At the r²SCAN level, S at the Cu(111)/TiN(111) coincidence interface with Ti-terminated TiN (solute coverage 1 atom per 0.66 nm², 4:3 coincidence cell, 30° rotation, TiN strained -2.4% and -2.4%) (remark: this method missed its lab check; an idealized interface, with no sites tried inside the TiN; the conductor would break within itself first) shows a ΔW_sep per solute atom (Rice-Wang), solute on the TiN fracture surface, negative for embrittlement of -3.16 eV and a solute-induced change in the work of separation per unit area, with the solute left on the TiN fracture surface of -0.76 J/m2.